First-principles data

MACE-MPA-0+D3(BJ) (machine-learned potential) gives SnIn₂O₅ [Cmcm, No. 63] an energy of formation of -1.80 eV/atom. SevenNet-l3i5 (machine-learned potential) gives Pt₂LaMg₂ [I4/mmm, No. 139] a volume of 21.1 Å³/atom. PBEsol gives the (11-20) surface of Sn₂Ag₃Ni₃ [R-3m, No. 166] (film thickness 10.9 Å) a work function of 4.63 eV. HISS gives the (110) surface of PdTi [P4/mmm, No. 123] (film thickness 9.9 Å) (remark: doubtful: it includes the strain energy of another functional's geometry) a surface energy of 1.93 J/m2. mBEEF gives a neutral vanadium vacancy in AlV₃Zr₂ [R-3m, No. 166] (periodic cell with 24 atoms) a density of states within about 0.4 eV of the Fermi level of 1.312 states/eV per atom. r2SCAN+rVV10 gives the (100) surface of PdRh₃ [I4/mmm, No. 139] (film thickness 7.6 Å) (remark: doubtful: it includes the strain energy of another functional's geometry) a surface energy of 2.73 J/m2. vdW-DF2 predicts that Cl substituting for F in AgCrTeF2 [P2/m] (1 in 12) has a density of states within about 0.4 eV of the Fermi level of 0.242 states/eV per atom, a spin polarisation near the Fermi level of 48.35 %, a net spin moment of the cell of 20.09 μB and a largest spin moment on one atom of 3.179 μB. rVV10 predicts that an Y atom occupying a Ta lattice site in 1T-tantalum(IV) sulfide (1 out of 9) has a density of states within about 0.4 eV of the Fermi level of 0.473 states/eV per atom. r2SCAN+D3(BJ) gives a neutral Ga vacancy (site 2 of 3) in In3Ga3S2Se4 [P3m1] (36-atom cell) (remark: doubtful: the moment doesn't fit the electron count, so bands are partly filled on this k-mesh) a net spin moment of the cell of 0.625 μB and a largest spin moment on one atom of 0.051 μB. LDA gives a neutral Ir vacancy in CuIr₂Sc₃ [Cmmm, No. 65] (pure-element reservoirs, 24-atom supercell) (remark: doubtful: it includes the strain energy of another functional's geometry) a defect formation energy of 2.56 eV. LAK gives the (11-20) surface of BeHfSi [P63/mmc] (5.5 Å film) (remark: doubtful: it includes the strain energy of another functional's geometry) a surface energy of 2.37 J/m2. HSE06 predicts that CuLa₃ [Pnma, No. 62] has a density of states within about 0.4 eV of the Fermi level of 0.964 states/eV per atom. PBEsol gives Mo substituting for W in TiWP2 [P-3m1] (1 in 9) a substitution energy of -0.41 eV. MACE-MPA-0 (machine-learned potential) predicts that AlRuSrO₆ [P312, No. 149] has a shear modulus (Hill average) of 31.68 GPa, a Young's modulus (Hill average) of 84.50 GPa, an elastic constant C11 of 163.0 GPa, an elastic constant C12 of 86.05 GPa, an elastic constant C13 of 48.41 GPa and an elastic constant C33 of 104.4 GPa. PBEsol predicts that the (110) surface of Ru2Rh2NiAl5 [P4mm] (8.4 Å film) has a density of states within about 0.2 eV of the Fermi level of 0.535 states/eV per atom. WC predicts that a Br atom occupying a Se lattice site in SnCdAg₂S₂Se₂ [C2, No. 5] (1 out of 8) has a calculated gap between filled and empty levels of 0.000 eV. PBEsol+DMFT predicts that the (10-10) surface of AlCo₄W [P-3m1, No. 164] (film thickness 4.0 Å) has a largest lasting moment of a d shell in the paramagnet of 0.867 μB, a largest instantaneous moment of a d shell of 1.635 μB and a mass enhancement of the quasiparticles of 2.184. PBEsol gives RhLaSi₂ [P2₁/m, No. 11] a lowest optical phonon at the zone centre (negative if imaginary) of 94.42 cm⁻¹. HSE06 predicts that a slab model of the (100) surface of InSrN (≈10-Å-thick layer with the outermost In substituted by Li, indices in the ordered crystal's lattice basis) (remark: doubtful: the run may have ended in a false, metastable or unconverged electronic or spin state) has a calculated band gap of 0.00 eV. PBEsol predicts that the (110) surface of AlCo₂Ta₂Sb [I-42d, No. 122] (film thickness 6.1 Å) has a surface energy of 2.54 J/m2. HSE06 gives a Ta atom occupying a Zr lattice site (14-fold site) in Ga₂CoZr₆ [P-62m, No. 189] (16.7% Ta-doped) a density of states within about 0.4 eV of the Fermi level of 0.742 states/eV per atom. SevenNet-l3i5 (machine-learned potential) gives a neutral Ni vacancy in Ga₅NiSc [P4/mmm, No. 123] (pure-element reservoirs, 28-atom supercell) a defect formation energy of 1.29 eV. r2SCAN predicts that AlTlCu₂S₄ [I-4, No. 82] has a hole mass (harmonic mean over directions) of 0.283 m_e, a shear modulus (Hill average) of 28.65 GPa, a Young's modulus (Hill average) of 76.14 GPa, an elastic constant C11 of 97.88 GPa, an elastic constant C12 of 61.10 GPa and an elastic constant C13 of 62.87 GPa. PBEsol gives Ni₈PtCo₂ [C2/m, No. 12] a bulk modulus of 237 GPa.